Calculated properties

Q: What does r2SCAN with HSE06 band edges give for Tb on Hg's site in MgHgSi2P4 [I-4]?
A: The E$_{ZPL}$ (hole capture, initial charge 0) is 1.95 eV, the structural relaxation energy after a defect of charge 0 captures a hole is 0.19 eV, the mean phonon energy ħω for hole capture at q = 0 is 22 meV, the classical activation barrier to radiationless hole capture at a centre of charge 0 is 4.11 eV, the luminescence band maximum for radiative capture of a hole by the defect with charge 0 is 1.76 eV and the PL FWHM (300 K, hole capture, initial charge 0) is 0.24 eV.

Q: What does r²SCAN give for a (001)-oriented surface of orthorhombic Zn$_3$AgBa$_4$ [Pmm2, no. 25] (Ba-terminated, with Zn, Zn, Ba, Ba and Zn beneath and, on the other side, Ba-terminated, with Ag beneath)?
A: The average surface formation energy is 0.31 J/m² and the average isotropic surface stress (positive = tensile) is 0.6 N/m.

Q: What does r²SCAN give for a (001)-oriented surface of tetragonal CrV$_2$Ge [P4$_2$/mmc, no. 131] (terminated by a half-occupied layer of Cr, with V$_2$Ge beneath)?
A: The surface energy per unit area is 2.33 J/m².

Q: What does r2SCAN with HSE06 band edges give for Sr on Zn's site in SrZnF4 [I41/a]?
A: The donor level (+1/0) above E$_v$ is 1.83 eV and the donor level (+1/0) below E$_c$ is 5.78 eV.

Q: What does r²SCAN give for a (100)-oriented surface of orthorhombic HfPt$_2$Si [Cmcm, no. 63] (HfPt2Si-terminated, with HfPt2Si beneath)?
A: The surface energy per unit area is 2.16 J/m².

Task: estimate the r²SCAN result for a (001)-oriented surface of orthorhombic Ti$_3$CO$_2$ [Fddd, no. 70] (terminated by a half-occupied layer of Ti$_2$O$_2$, with Ti$_2$CO beneath).
Answer: average surface stress (f$_{xx}$ + f$_{yy}$)/2 (positive in tension) 1.1 N/m

Q: What does r²SCAN give for a (100)-oriented surface of monoclinic V$_2$NiS$_4$ [C2/m, no. 12] (terminated by a half-occupied layer of Ni, with S beneath)?
A: The outward relaxation of surface Ni atoms relative to the slab center is -0.57 Å.

Task: estimate the r²SCAN result for a (001)-oriented surface of tetragonal V$_2$Hf [I4$_1$22, no. 98] (terminated by a half-occupied layer of V, with Hf beneath).
Answer: average surface stress (f$_{xx}$ + f$_{yy}$)/2 (positive in tension) 2.1 N/m

Task: estimate the r²SCAN result for a (110)-oriented surface of Aurivillius-phase strontium bismuth tantalate [Cmc2$_1$, no. 36] (O-terminated, with BiO and TaO beneath).
Answer: filled surface-state level above E$_v$ 0.32 eV and average surface stress (f$_{xx}$ + f$_{yy}$)/2 (positive in tension) -0.2 N/m

Task: estimate the r²SCAN result for the (100) surface of gamma-Si3N4 [Fd-3m] (ending in half a plane of Si over Si2N4).
Answer: filled surface-state level above E$_v$ 0.54 eV, empty surface state depth below E$_C$ 3.14 eV and average surface stress (f$_{xx}$ + f$_{yy}$)/2 (positive in tension) 0.9 N/m

Q: What does HSE give for a defect pair of silicon replacing gallium and a gallium-site vacancy in GaP (gallium phosphide) (remark: Si_Ga–v_Ga can rearrange into a lower defect)?
A: The total magnetic moment in charge state -1 is 1 μB and the total magnetic moment in charge state -2 is 0 μB.

Q: What does r2SCAN+rVV10 with HSE06 band edges give for hydrogen in an interstitial position in hexagonal cesium cadmium bromide?
A: The E$_{ZPL}$ (hole capture, initial charge -1) is 2.14 eV, the structural relaxation energy after a defect of charge -1 captures a hole is 1.32 eV, the mean phonon energy ħω for hole capture at q = -1 is 29 meV, the Huang–Rhys factor (lower bound) for hole capture in the -1 charge state is 45.1, the classical activation barrier to radiationless hole capture at a centre of charge -1 is 0.13 eV and the luminescence band maximum for radiative capture of a hole by the defect with charge -1 is 0.83 eV.